Within r2SCAN, Fe3Sn2 [R-3m, rhombohedral] (under biaxial strain of +3% in the (0001) plane, other dimensions fixed) is found to have a density of states N(E) averaged over approximately EF ± 0.2 eV of 0.516 states/eV per atom, a spin polarization ratio near the Fermi energy of -26.98 % and a maximum spin magnetic moment on a single atom of 2.545 Bohr magnetons. In the lab, unstrained Fe3Sn2 (rhombohedral, R-3m) shows an ordered moment of 2.02 μB (for Fe, 4.2 K).
Within PBEsol, LaAu2BiS4 [P2/m, monoclinic] is found to have a density of states N(E) averaged over approximately EF ± 0.2 eV of 0.104 states/eV per atom.
Within r2SCAN, PdGe2 [C2/m, monoclinic] is found to have a density of states N(E) averaged over approximately EF ± 0.2 eV of 0.336 states/eV per atom.
BaSr2Cu4 [Immm, orthorhombic] (in the BaSr2Ag4 lattice) was studied in LDA, where its density of states N(E) averaged over approximately EF ± 0.2 eV equals 0.523 states/eV per atom.